Within r2SCANh, SrCaRuH₆ (F4̄3m, No. 216) is found to have a calculated band gap of 3.54 eV. Within HSE06, HgAuCu₄Sb₂S₈ (Amm2, No. 38) (remark: doubtful: it includes the strain energy of another functional's geometry) is found to have an energy of mixing from AuCu2SbS4 and HgCu2SbS4 in the I-42m structure of 12.73 meV/atom. A neutral Te vacancy in SnSTe (Imma) (36-atom cell) was studied in HSE06, where its density of states within about 0.4 eV of the Fermi level equals 0.175 states/eV per atom. Within PBEsol, the (100) surface of Pt7Ga2Sn (I4/mmm) (4.0 Å film) (remark: doubtful) is found to have a density of states within about 0.2 eV of the Fermi level of 0.698 states/eV per atom.